With ωB97M-V//PBE0-D3(BJ), we obtain for the gas-phase reaction CH2CHCHCCCH2 → CH2CHCCCCH + H2 (remark: not checked against measurements) a ΔHr(T = 298 K) of 148.6 kJ/mol.